Calculated properties

Sb$_{4}$S$_{3}$Te$_{3}$, two-dimensional (2D) nanosheet by DFT (PBE) (remark: doubtful) -> conduction band minimum below the vacuum level 5.0 eV
boron nitride (BN), two-dimensional (2D) nanosheet by DFT (PBEsol) -> conduction band minimum below the vacuum level 1.5 eV
orthorhombic antimony selenide (Sb$_{2}$Se$_{3}$) [Pnma, orthorhombic], two-dimensional (2D) nanosheet, layer number N = 1 by PBE+D3(BJ) -> conduction band minimum below the vacuum level 4.4 eV; vs measured: Sb2Se3 (Pnma): electron affinity 4.15 eV
wurtzite ZnO [P63mc], (10-10) surface, 8.4 Å film by PBE+rVV10L -> conduction band minimum below the vacuum level 4.8 eV; vs measured: electron affinity 4.6 eV (single crystal, (10-10) face, sputtered and annealed, extrapolated to time zero after annealing, ARUPS)
WMoS2Te2 [Cm], sheet, 1 layer by HSE06@PBE -> conduction band minimum below the vacuum level 3.4 eV
In2NCl [Pmn21], sheet, 2 layers by DFT (LDA) -> conduction band minimum below the vacuum level 5.1 eV
SrAgSeF [P4/nmm], (100) surface, 4.2 Å film by HSE06@PBE -> conduction band minimum below the vacuum level 3.1 eV
orthorhombic zirconium titanate (ZrTiO$_{4}$) [Pmn2$_{1}$, orthorhombic], (100) surface, 7.9-Å-thick slab by DFT (PBEsol) -> conduction band minimum below the vacuum level 3.7 eV
rock salt magnesium telluride, (001) surface, 14.9-Å-thick slab by TPSS -> conduction band minimum below the vacuum level 4.3 eV
β-germanium nitride, (0001) surface, 4.6-Å-thick slab by DFT (PBE) -> conduction band minimum below the vacuum level 5.6 eV
Si$_{5}$C$_{3}$, two-dimensional (2D) nanosheet by HSEsol -> conduction band minimum below the vacuum level 3.2 eV
monoclinic hafnium titanate (HfTiO$_{4}$) [Pc, monoclinic], (010) surface, 15.8-Å-thick slab by DFT (PBEsol) -> conduction band minimum below the vacuum level 4.8 eV
Ga5P4As [R3m], (11-20) surface, 7.8 Å film by DFT (r2SCAN) -> conduction band minimum below the vacuum level 4.1 eV
tetragonal ScAlN$_{2}$ [P4/mmm, tetragonal], (110) surface, 8.7-Å-thick slab by DFT (LDA) -> conduction band minimum below the vacuum level 2.6 eV
γ-TaNO, (001) surface, 6.4-Å-thick slab by DFT (PBE) -> conduction band minimum below the vacuum level 4.1 eV
rhombohedral copper aluminum ditelluride (CuAlTe$_{2}$) [R$\bar{3}$m, rhombohedral], (11$\bar{2}$0) surface, 4.0-Å-thick slab by DFT (PBEsol) -> conduction band minimum below the vacuum level 3.3 eV